First-principles data

Formula  Symmetry  Method  K0 [GPa]
V2MoSnH  Ama2  r2SCAN meta-GGA  192
TiCuSi2  P4/nmm  r2SCAN meta-GGA  140